{"compound": "4H-Ge", "space_group": "P63/mmc", "system": "+2.25% biaxial strain in the (0001) plane", "method": "DFT-LDA", "remark": "doubtful", "energy relative to the unstrained structure [meV atom⁻¹]": 11.01}
{"compound": "Al2 Ge2 Te5", "space_group": "P-3m1", "system": "(0001) in-plane biaxial strain of +1.2%", "method": "DFT-LDA", "energy relative to the unstrained structure [meV atom⁻¹]": 2.236, "average in-plane stress (tensile positive) [GPa]": 1.175}
{"compound": "CsTlCl3", "space_group": "Fm-3m", "system": "+2% uniaxial strain along [110]", "method": "rSCAN", "energy relative to the unstrained structure [meV atom⁻¹]": 0.357, "applied uniaxial stress (σ > 0 for tension) [GPa]": 0.210}
{"compound": "Br4 Cd3 F2", "space_group": "I4/mmm", "system": "+2.4% biaxial strain parallel to (001), zero out-of-plane strain", "method": "SevenNet-0 (machine-learned potential)", "energy relative to the unstrained structure [meV atom⁻¹]": 5.942, "average in-plane stress (tensile positive) [GPa]": 1.166}
{"compound": "In2Al2PAs3", "space_group": "Cm", "system": "-0.8% uniaxial strain along [010]", "method": "PET-OMAD-S (machine-learned potential)", "energy relative to the unstrained structure [meV atom⁻¹]": 0.407, "applied uniaxial stress (σ > 0 for tension) [GPa]": -0.662}
{"compound": "Hg1 S1 Te1 Zn1", "space_group": "P3m1", "system": "(0001) in-plane biaxial strain of +0.75%", "method": "r2SCAN meta-GGA", "energy relative to the unstrained structure [meV atom⁻¹]": 0.886, "average in-plane stress (tensile positive) [GPa]": 0.736}
{"compound": "Ge1 O8 Si3", "space_group": "C2", "system": "(001) in-plane biaxial strain of +3%", "method": "DFT (PBE)", "energy relative to the unstrained structure [meV atom⁻¹]": 3.999, "average in-plane stress (tensile positive) [GPa]": 1.570}
{"compound": "rhombohedral BaTiO3", "space_group": "R3m", "system": "(0001) in-plane biaxial strain of +1.5%", "method": "WC", "energy relative to the unstrained structure [meV atom⁻¹]": 5.237, "average in-plane stress (tensile positive) [GPa]": 4.599}
{"compound": "Bi1 In3 O6", "space_group": "R3", "system": "uniaxial ε_[11-20] = +3%, ε⊥ = 0", "method": "PET-OMAD-S (machine-learned potential)", "energy relative to the unstrained structure [meV atom⁻¹]": 8.791, "applied uniaxial stress (σ > 0 for tension) [GPa]": 6.777}
{"compound": "GeSiO4", "space_group": "Cmmm", "system": "+1.5% biaxial strain in the (001) plane, other dimensions held", "method": "rigid-ion Morse (force field)", "energy relative to the unstrained structure [meV atom⁻¹]": 7.267, "average in-plane stress (tensile positive) [GPa]": 8.322}
{"compound": "19H-SiC", "space_group": "P3m1", "system": "+1% biaxial strain in the (10-10) plane, other dimensions held", "method": "r2SCAN meta-GGA", "energy relative to the unstrained structure [meV atom⁻¹]": 3.727, "average in-plane stress (tensile positive) [GPa]": 5.777}
{"compound": "Al1 Ga1 Ti1", "space_group": "I4_1md", "system": "uniaxial ε_[001] = +3%, ε⊥ = 0", "method": "PET-OMAD-S (machine-learned potential)", "energy relative to the unstrained structure [meV atom⁻¹]": 7.627, "applied uniaxial stress (σ > 0 for tension) [GPa]": 5.163}
{"compound": "As4 Ba3 Cd2", "space_group": "C2/m", "system": "+1% biaxial strain parallel to (100), zero out-of-plane strain", "method": "DFT (PBE)", "energy relative to the unstrained structure [meV atom⁻¹]": 1.658, "average in-plane stress (tensile positive) [GPa]": 0.904}
{"compound": "hexagonal MgB2", "system": "uniaxial ε_[1-100] = +4.5%, ε⊥ = 0", "method": "PET-OMAD-S (machine-learned potential)", "energy relative to the unstrained structure [meV atom⁻¹]": 25.07, "applied uniaxial stress (σ > 0 for tension) [GPa]": 17.33}
{"compound": "Al1 Bi2 In1", "space_group": "Pmmm", "system": "+5.4% shear, axes [001] and [100]", "method": "PET-OMAD-S (machine-learned potential)", "energy relative to the unstrained structure [meV atom⁻¹]": 4.349, "shear stress [GPa]": 0.970}
{"compound": "In2Si2O7", "space_group": "C2/m", "system": "+0.75% biaxial strain in the (100) plane", "method": "PBE+D3(BJ)", "energy relative to the unstrained structure [meV atom⁻¹]": 0.881, "average in-plane stress (tensile positive) [GPa]": 1.510}